Computed values

Q: What does r2SCAN+rVV10 give for the removal of one surface atom as NiO(g) on initially bare NiAl(110), after adsorbing 26.0 O per nm² (0.92 nm² cell) (remark: not checked against measurements; a rebuilt layer, which a real surface needn't reach; an upper bound)?
A: The removal energy (at the easiest site found, with any ligands taken from the surface) is 8.08 eV.

Q: What does HSE06 on r2SCAN geometries give for an In atom (bonded to 6 O at 2.05 to 2.36 Å) in amorphous oxide with a metal composition of In:Ga:Zn = 10:1:1 (quenched sample no. 4, free of defects) (remark: such values missed their lab check, which had only other elements; a learned potential made the glass)?
A: The quadrupole coupling C_Q of ¹¹⁵In is 192 MHz.

Q: What does DD-RSH-CAM give for As on Se's site in wurtzite CdSe in P63mc (remark: spin-orbit coupling matters here, and is left out; this method missed its lab check)?
A: The transition level above valence band (0/-1) is 0.89 eV and the transition level below conduction band (0/-1) is 1.21 eV.
When CdSe (P63mc) is measured, the defect level above the valence band is 0.75 eV (for As, acceptor).

Task: estimate the PBEsol on HSE06 geometries result for Si-site B neighboring a H interstitial in Si2N2O in Cmc21, #36 (charge +1, spin 1/2, about C1 symmetry, nucleus: Si with 1 O at 1.61 Å and 3 N at 1.70 to 1.82 Å, 1.82 Å from the atom with the most spin).
Answer: net spin on the atom (in its Voronoi cell) -0.001 electrons

Task: estimate the optB88-vdW//r2SCAN+rVV10 result for the reaction [C4H9S]* + HfCpCl3 → Cl* + [C4H9S]Hf(C5H5)Cl2 (HfCpCl3 = trichloro(cyclopentadienyl)hafnium) at a full inhibitor layer of butanethiol (bound by BuSH → C4H9S* + ½ H2; 5.7 per nm²), less one molecule per cell, on pristine Ru(0001) (surface cell area 1.57 nm²) (remark: not checked against measurements).
Answer: reaction energy (from the separated reactants to the separated products) 0.91 eV

Q: What does transition-state theory on optB88-vdW//r2SCAN+rVV10 give for RuO4 adsorbed on a full inhibitor layer of pivalic acid (bound by tBuCOOH → C5H9O2* + ½ H2; 3.4 per nm²), less one molecule per cell, on pristine Cu(111) (surface cell area 1.48 nm²) (remark: not checked against measurements; the inhibitors move aside, over an unknown barrier; with estimated vibrations)?
A: The Arrhenius activation energy of molecular desorption (250 °C) is 3.19 eV, the log10 of the rate constant of molecular desorption in s⁻¹ (150 °C) is -21.0, the log10 of the rate constant of molecular desorption in s⁻¹ (250 °C) is -13.7 and the log10 of the rate constant of molecular desorption in s⁻¹ (350 °C) is -8.8.

Task: estimate the PBE0-D3(BJ)//ωB97X-D3(BJ) result for the reaction TeBr4(g) → TeBr3(g) + Br(g) (remark: not checked against measurements).
Answer: bond dissociation energy at 0 K 1.85 eV

Q: What does rev-vdW-DF2//r2SCAN+rVV10 give for the reaction Ru(EtCp)(dmpd) → C14H19Ru* + H* (by C-H scission; Ru(EtCp)(dmpd) = (2,4-dimethylpentadienyl)(ethylcyclopentadienyl)ruthenium) on pristine W(110) (surface cell area 1.13 nm²) (remark: r2SCAN+rVV10 missed its lab check on barriers; crowded by its periodic images; from a constrained structure, not a true saddle; the adsorbed molecule has a nearly broken bond)?
A: The activation barrier (from the adsorbed state) is 2.14 eV.